PtSnO4 (P2/m) / DFT (r2SCAN) / magnetic moment per atom 0.00 Bohr magnetons per atom